compound; theory; remark; harmonic ΔG_ads at 200 °C, 10 Pa [eV]; harmonic ΔG_ads at 300 °C, 10 Pa [eV]; harmonic ΔG_ads at 400 °C, 10 Pa [eV]
Si2H6 adsorbed on Mo(111); RPBE//rev-vdW-DF2; "the same calculation in rev-vdW-DF2 missed its lab check on binding energies; some starts fell apart, so it may be short-lived"; 0.15; 0.41; 0.67
C2H6 adsorbed on the (131) surface of C54-phase TiSi2 with mixed Si/Ti termination (lattice parameters a < b < c); optB88-vdW//rev-vdW-DF2; the same calculation in rev-vdW-DF2 missed its lab check on binding energies; 0.45; 0.66; 0.86
MoOBr3 on a tetragonal MoSi2(110) surface terminated by both Mo and Si atoms; r2SCAN+rVV10//rev-vdW-DF2; the same calculation in rev-vdW-DF2 missed its lab check on binding energies; -3.48; -3.17; -2.86
CHCCHCO adsorbed on Rh(111); RPBE//rev-vdW-DF2; the same calculation in rev-vdW-DF2 missed its lab check on binding energies; -1.08; -0.76; -0.44
SiCl2(CH3)2/Ru(0001); rev-vdW-DF2; this method missed its lab check on binding energies; 0.52; 0.77; 1.01